DFT results

fluorinated α-Al2O3(1-102), with 8.2 terminal F and 8.2 bridging F per nm², recoil ejection of AlF from the surface, kick along the outward normal to the group AlF as a whole with ligands that it shared with its neighbours, which has 5 Al-O and 2 F-Al bonds to the surface and whose Al lies 3.19 Å below the highest atom, 1.22 nm² cell at 0 K
functional: r²SCAN
mean partial charge from Bader analysis on the oxygen attached to it before momentum transfer: -1.66 e